CdSn₂Se₃ [No. 164] by r2SCAN → net moment 0.00 μB per atom